When Sc2CHF [P3m1] is calculated with r2SCAN meta-GGA, the ΔHf is -1.70 eV per atom.

We ran r2SCAN meta-GGA on Sn5Sb [P6/mmm] and found that its ΔHf is 0.14 eV per atom.

When Pt2LuSi [Pnma, orthorhombic] is calculated with r2SCAN meta-GGA, the ΔHf is -1.24 eV per atom.

When AlZnMg14 [Amm2, orthorhombic] is calculated with r2SCAN meta-GGA, the ΔHf is 0.01 eV per atom.

We ran r2SCAN meta-GGA on NiRh2Cu [P4mm] and found that its ΔHf is 0.06 eV per atom.

When Cu2Pd5Mn [I4/mmm, tetragonal] is calculated with r2SCAN meta-GGA, the ΔHf is -0.21 eV per atom.

When PtLa6Se5 [C2/m, monoclinic] is calculated with r2SCAN+rVV10, the ΔHf is -2.10 eV per atom.

We ran r2SCAN meta-GGA on Sn2Ga3PtCa3 [P-62m, hexagonal] and found that its ΔHf is -0.69 eV per atom.